Computed values

| Formula | Symmetry | Functional | Density [g/cm³] | Energy above competing phases [meV/atom] | States at Fermi level [per eV per atom] |
|---|---|---|---|---|---|
| manganese trichloride | R-3c | r²SCAN+U | 3.01 | 83 | 0.26 |